Sc$_2$Zn$_{16}$Ge (R3m, No. 160) | DFT-r2SCAN | optical dielectric constant (real part, 633 nm): 1.2 | optical dielectric constant (imaginary part, 633 nm): 31
Sc$_3$ZrP$_3$ (P2$_1$3, No. 198) | DFT-r2SCAN | optical dielectric constant (real part, 633 nm): -1.1 | optical dielectric constant (imaginary part, 633 nm): 13
NdAu2Si2 (I4/mmm) | DFT-r2SCAN | optical dielectric constant (real part, 633 nm): 3.7 | optical dielectric constant (imaginary part, 633 nm): 18
YNi2Al (Pmmn) | DFT-r2SCAN | optical dielectric constant (real part, 633 nm): -8.5 | optical dielectric constant (imaginary part, 633 nm): 16
LaAg$_2$Al (Pnma, No. 62) | DFT-r2SCAN | optical dielectric constant (real part, 633 nm): -5.2 | optical dielectric constant (imaginary part, 633 nm): 20
YNiGa$_3$Ge (I4mm, No. 107) | DFT-r2SCAN | optical dielectric constant (real part, 633 nm): 1.5 | optical dielectric constant (imaginary part, 633 nm): 32
CrMn2B6 (Immm) | DFT-r2SCAN | optical dielectric constant (real part, 633 nm): 14 | optical dielectric constant (imaginary part, 633 nm): 22
La3Pt4Au2 (C2/m) | DFT-r2SCAN | optical dielectric constant (real part, 633 nm): 8.3 | optical dielectric constant (imaginary part, 633 nm): 17
D022-MgAl$_3$ (I4/mmm, No. 139) | DFT-r2SCAN | optical dielectric constant (real part, 633 nm): -47 | optical dielectric constant (imaginary part, 633 nm): 44
Sc$_5$RuRh$_4$ (P4/mmm, No. 123) | DFT-r2SCAN | optical dielectric constant (real part, 633 nm): -5.5 | optical dielectric constant (imaginary part, 633 nm): 10
YPd$_2$AgGa$_2$ (P-3m1, No. 164) | DFT-r2SCAN | optical dielectric constant (real part, 633 nm): -14 | optical dielectric constant (imaginary part, 633 nm): 12
MgNiGe$_3$ (Cmmm, No. 65) | DFT-r2SCAN | optical dielectric constant (real part, 633 nm): 1.5 | optical dielectric constant (imaginary part, 633 nm): 21
Sr2PdAl4Si3 (P-4m2) | DFT-r2SCAN | optical dielectric constant (real part, 633 nm): 0.96 | optical dielectric constant (imaginary part, 633 nm): 18
CaPd$_5$Ga$_7$ (Imm2, No. 44) | DFT-r2SCAN | optical dielectric constant (real part, 633 nm): -8.7 | optical dielectric constant (imaginary part, 633 nm): 18
Sc$_3$PdZn$_3$Ge$_2$ (P-62m, No. 189) | DFT-r2SCAN | optical dielectric constant (real part, 633 nm): 6.1 | optical dielectric constant (imaginary part, 633 nm): 19
TbB$_2$C$_2$ (P4/mbm, No. 127) | DFT-r2SCAN | optical dielectric constant (real part, 633 nm): -0.17 | optical dielectric constant (imaginary part, 633 nm): 6.3
Zr5Sn3Ge (P63/mcm) | DFT-r2SCAN | optical dielectric constant (real part, 633 nm): 6.0 | optical dielectric constant (imaginary part, 633 nm): 22
Y$_2$RuIr$_3$Ga$_4$ (P-4m2, No. 115) | DFT-r2SCAN | optical dielectric constant (real part, 633 nm): -2.1 | optical dielectric constant (imaginary part, 633 nm): 23
Cu$_4$Au$_3$Al (Immm, No. 71) | DFT-r2SCAN | optical dielectric constant (real part, 633 nm): -13 | optical dielectric constant (imaginary part, 633 nm): 6.6
Y4Zn2InAl (R-3m) | DFT-r2SCAN | optical dielectric constant (real part, 633 nm): 2.9 | optical dielectric constant (imaginary part, 633 nm): 24
SrRhIrSn$_2$ (P4/nmm, No. 129) | DFT-r2SCAN | optical dielectric constant (real part, 633 nm): -6.1 | optical dielectric constant (imaginary part, 633 nm): 13
Rh$_3$Zn$_2$In$_2$ (C2/m, No. 12) | DFT-r2SCAN | optical dielectric constant (real part, 633 nm): -4.9 | optical dielectric constant (imaginary part, 633 nm): 17
LaMgIn$_2$ (Cmcm, No. 63) | DFT-r2SCAN | optical dielectric constant (real part, 633 nm): -1.5 | optical dielectric constant (imaginary part, 633 nm): 23
Ti2CTe2 (P-3m1) | r2SCAN+rVV10 | optical dielectric constant (real part, 633 nm): 8.0 | optical dielectric constant (imaginary part, 633 nm): 13